At the r2SCAN level, NbVPd$_{2}$ in #123 shows a mean Bader charge (Nb) of 0.89 e, a mean Bader charge (V) of 0.99 e and a mean Bader charge (Pd) of -0.94 e.
At the r2SCAN+rVV10 level, Sn$_{4}$TeSe$_{4}$ in #87 shows a shear modulus of 17.5 GPa, a Young's modulus of 46.5 GPa, a Poisson ratio of 0.33, a density of 5.99 g/cm³, a hydrostatic bulk modulus of 44.6 GPa and a universal anisotropy index of 1.9.
At the r2SCAN level, RhTeS in #198 shows a bulk modulus of 111 GPa.
According to r2SCAN, CePdP in P63/mmc has an electrons per atom (filled shells, Ce 5d) of 2.0, a band centre from the Fermi level (filled shells, Ce 5d) of -3.32 eV, an electrons per atom (filled shells, Ce 4f) of 1.2, a band centre from the Fermi level (filled shells, Ce 4f) of -0.54 eV, an electrons per atom (filled shells, Pd 4d) of 9.2 and a band centre from the Fermi level (filled shells, Pd 4d) of -3.93 eV.
According to r2SCAN, TiZn$_{6}$Al in #65 has a reflectance (450 nm) of 60 %, a reflectance (550 nm) of 62 %, a reflectance (633 nm) of 64 % and a reflectance (650 nm) of 64 %.
According to r2SCAN, Be2SeS in P-4m2 has a mean Bader basin volume (Be) of 2.1 Å³, a mean Bader basin volume (Se) of 30.7 Å³ and a mean Bader basin volume (S) of 28.1 Å³.
At the r2SCAN+rVV10 shifted to the HSE06 gap level, C$_{10}$H$_{8}$Cl$_{3}$NOS in #2 shows a refractive index at long wavelengths of 1.78, an electronic permittivity of 3.16, a refractive index at 589 nm of 1.81, a birefringence at long wavelengths of 0.240, a birefringence at 589 nm of 0.263 and a Abbe number of 30.
According to r2SCAN, Nb$_{7}$Co$_{6}$ in #166 has a net magnetic moment of 0.00 μB per atom.
At the r2SCAN level, Mn$_{2}$Pd$_{2}$Pt in #71 shows a quadrupole coupling size (Pd) of 36.6 MHz and a highest NQR line (Pd) of 10.8 MHz.
According to r2SCAN, SrLaIr2Ga2 in P-3m1 has a reflectance (450 nm) of 51 %, a reflectance (550 nm) of 56 %, a reflectance (633 nm) of 55 % and a reflectance (650 nm) of 54 %.
According to r2SCAN+rVV10 shifted to the HSE06 gap, KSnSb in #186 has a refractive index at long wavelengths of 3.22, an electronic permittivity of 10.3, a refractive index at 589 nm of 4.41, a birefringence at long wavelengths of 0.474, a birefringence at 589 nm of 1.421 and an onset of direct absorption at 1 per μm of 1.35 eV.
At the r2SCAN level, Li4PaO5 in I4/m shows a states at Fermi level with spin-orbit coupling of 0.35 per eV per atom.